| compound | system | theory | remark | surface stress along the cell's 5.13 Å edge (positive if tensile) [N/m] | surface stress perpendicular to the cell's 5.13 Å edge (positive if tensile) [N/m] | magnitude of the shear surface stress along the cell's 5.13 Å edge [N/m] |
|---|---|---|---|---|---|---|
| freestanding ZrO$_2$ membrane with (011) faces and 5 cation layers, derived from the monoclinic P21/c polymorph | clean slab | r2SCAN+rVV10 | not checked against measurements | -0.35 | 3.72 | 0.05 |